Simulation summary

[r2SCAN+rVV10] hydroxylated (101) face of α-cristobalite SiO2 with 4.9 OH nm⁻² present as single silanols, band of the antisymmetric deformation of CH3 bonded to N (12 modes per cell) at the reacting site after the step Zn-O-H* + Hf(NMe2)4 → Zn-O-Hf(NMe2)3* + HNMe2 (earlier: ZnMe2 binds at O-H and loses Me as CH4, then H2O replaces the grafted group's Me with OH, releasing CH4), cell covering 1.6 square nanometres (remark: not checked against measurements; the product may have lower forms): surface-normal component of the infrared intensity per cell = 27 km/mol